First-principles data

Q: What does r2SCAN on HSE06 geometries give for the point defect $\mathrm{Fe_{Si}}$ in diamond cubic elemental silicon [Fd$\bar{3}$m, cubic] (charge 0, spin 2, about Cs symmetry, nucleus: Si with 4 Si at 2.34 to 2.36 Å, 3.92 Å from the atom with the most spin, mean of 3 alike) (remark: the isotropic part lacks core polarization)?
A: The isotropic ²⁹Si hyperfine coupling a is -5.68 MHz and the axial ²⁹Si hyperfine coupling b (A∥ = a + 2b) is -1.06 MHz.